Simulation summary

r2SCAN gives C on the S site complexed with C on the S site in 2H-tungsten disulfide (2H structure, lattice constants fixed to experiment, defect charge -2, point group D_3h) a bond length C-C (at the defect) of 1.722 Å and a net spin moment of 0 μB. r2SCAN predicts that C on the N site complexed with C on the N site in AlN (aluminum nitride) (charge state +4, Cs symmetry) has a bond length C-C (at the defect) of 1.257 Å and a net spin moment of 0 μB. HSE06 at r2SCAN's lattice predicts that C on the O site complexed with C on the O site in ferroelectric orthorhombic hafnium oxide (net charge +4, oxygen site of coordination number 4, defect symmetry C1) has a bond length C-C (at the defect) of 1.345 Å.